Simulation summary

Formula & System & Method & Remark & Result \\
\hline
amorphous Si3N4 with 4.3 F and 4.3 NH per nm² & etch step (*N)SiF3 + Cl(g) → *N• + SiClF3(g) (Cl• breaking the last Si-N back bond, from the Si side; once the site has reacted with 2 HF), at a site where one Si atom starts bonded to F at 1.57, F at 1.58, F at 1.58, N at 1.67 Å, 1.16 nm² cell & transition-state theory on r2SCAN+rVV10 & this method missed its lab check on barriers; a higher saddle may lie on the way; its edge-sharing tetrahedra may be unusually reactive; one patch of a glass that a learned potential made; one site of one small amorphous model; semilocal DFT tends to lower or remove radicals' barriers; the products lie above the transition state; the surface is metastable, as it has a lower form & log10 of the first-order rate constant in s⁻¹ for reaction of the adsorbed reactant at 25 °C -5.7; log10 of the first-order rate constant in s⁻¹ for reaction of the adsorbed reactant at 250 °C 2.2; log10 of the first-order rate constant in s⁻¹ for reaction of the adsorbed reactant at 600 °C 6.4 \\
c-silicon & pair made of an interstitial N atom and substitutional C (N$_{i}$–C$_{Si}$), spin-polarized, total moment 0 μB at charge state +1 and 1 μB at charge state 0 & HSE06 hybrid DFT & - & charge-state transition level (+1/0) referenced to the VBM 0.44 eV; donor ionization energy (+1/0) 0.70 eV \\
pristine monoclinic ZrO$_2$(-111) & intact adsorbed H2S, surface concentration Γ = 0.75 nm⁻² & r2SCAN on r2SCAN+rVV10 geometries & at best metastable, as a reacted form is lower & adsorbate-induced VL shift vs. the surface before adsorption -0.11 eV \\
amorphous oxide of In and Zn in the atomic ratio 2:1 & In atom (bonded to 5 O at 2.07 to 2.18 Å), quenched, defect-free, sample ID 3 & LAK on r2SCAN geometries & such values missed their lab check, which had only other elements; a learned potential made the glass; the sign means little, as η is near 1 & C_Q (e²qQ/h) of ¹¹⁵In 232 MHz \\